DFT results

| Crystal | Symmetry | System | Method | Remark | Defect formation energy [eV] |
|---|---|---|---|---|---|
| gamma-InSe | - | neutral In monovacancy (site 2 of 2), in the indium-rich limit, using a cell of 28 atoms | LDA | doubtful: it includes the strain energy of another functional's geometry | 2.41 |
| Mn3SeTe2 | P-3m1 | neutral antisite Te on the Se sublattice, pure-element reservoirs, 24-atom supercell | PBEsol | - | 0.72 |
| LiSr2Ge3 | Pnnm | neutral Sr monovacancy (11-fold site), pure-element reservoirs, 48-atom supercell | PBEsol | - | 2.80 |
| Nb2W2Se5Te3 | P3m1 | neutral Se monovacancy (site 5 of 5), pure-element reservoirs, 36-atom supercell | PET-OMAD-S (machine-learned potential) | doubtful: it includes the strain energy of another functional's geometry | 2.90 |
| GeSe2 | I-42d | neutral interstitial O atom, in the selenium-rich limit, using a cell of 24 atoms | vdW-DF-cx | doubtful: it includes the strain energy of another functional's geometry | -0.93 |
| HfZr4C2N3 | Cm | neutral Zr monovacancy (site 1 of 4), pure-element reservoirs, 30-atom supercell | AM05 | doubtful: it includes the strain energy of another functional's geometry | 6.03 |
| Mg3ZnO4 | C2/m | neutral Zn monovacancy, pure-element reservoirs, 32-atom supercell | PBEsol | - | 5.19 |
| Mg7Al | P-6m2 | neutral Mg monovacancy (site 3 of 3), in the aluminum-rich limit, using a cell of 48 atoms | PET-OMat-S (machine-learned potential) | - | 0.68 |
| BiCu | P63/mmc | neutral antisite Cu on the Bi sublattice, in the bismuth-rich limit, using a cell of 32 atoms | PBE+D4 | doubtful: it includes the strain energy of another functional's geometry | 0.88 |
| WPtPd | Imm2 | neutral W-on-Pd antisite, under -1.2% of biaxial strain in the (001) plane (on the ordered crystal's own axes), 27-atom cell, from the pure elements | PET-OMAD-S (machine-learned potential) | - | 0.92 |
| YCI | - | neutral antisite Y on the I sublattice in a sheet, pure-element reservoirs, 24-atom supercell | r2SCAN | doubtful: it includes the strain energy of another functional's geometry | 4.83 |
| SrSc2HfGe2 | I4mm | neutral antisite Sc on the Sr sublattice, pure-element reservoirs, 30-atom supercell | r2SCAN | doubtful: it includes the strain energy of another functional's geometry | -0.49 |
| D019 ZrNi3 | - | neutral Zr monovacancy, in the nickel-rich limit, using a cell of 24 atoms | LDA | doubtful: it includes the strain energy of another functional's geometry | 3.90 |
| Hf3P2 | Pnma | neutral Hf monovacancy (site 1 of 3), in the hafnium-rich limit, using a cell of 40 atoms | r2SCAN | doubtful: it includes the strain energy of another functional's geometry | 2.71 |
| TiSn3S4Se4 | C2/m | neutral S monovacancy (next to 2 Sn and 1 Ti), pure-element reservoirs, 24-atom supercell | r2SCAN | doubtful: it includes the strain energy of another functional's geometry | 1.40 |
| Ti2GaAl | Cmmm | neutral Ga vacancy, 32-atom cell, from the pure elements | LDA | - | 2.87 |
| Hf3ZrC2N2 | Pmm2 | neutral N monovacancy (next to 6 Hf), pure-element reservoirs, 32-atom supercell | vdW-DF-cx | doubtful: it includes the strain energy of another functional's geometry | 4.30 |
| BP | P-6m2 | neutral B vacancy (site 2 of 2), 36-atom cell, P-rich | PBEsol | doubtful: it includes the strain energy of another functional's geometry | 3.85 |
| CdSnO3 | R32 | neutral Sn monovacancy, pure-element reservoirs, 30-atom supercell | BLYP | doubtful: it includes the strain energy of another functional's geometry | 9.43 |
| YLuTa2O8 | C2 | neutral Y interstitial, pure-element reservoirs, 24-atom supercell | SevenNet-0 (machine-learned potential) | - | 3.79 |
| trigonal Se | P3221 | neutral Se interstitial, 27-atom cell, from the pure elements | LDA | doubtful: it includes the strain energy of another functional's geometry | 1.94 |
| ScAlN2 | Pmmm | neutral N vacancy (next to 2 Al and 4 Sc), under +1.6% of biaxial strain in the (100) plane ({110} on the underlying cubic axes), 64-atom cell, from the pure elements | r2SCAN+D3(BJ) | doubtful: it includes the strain energy of another functional's geometry | 4.16 |
| NiCo2S4 | I41/amd | neutral Ni monovacancy, pure-element reservoirs, 28-atom supercell | PBEsol | - | 1.81 |
| Re7B3 | P63mc | neutral O interstitial, 40-atom cell, Re-rich | SevenNet-l3i5 (machine-learned potential) | - | 1.89 |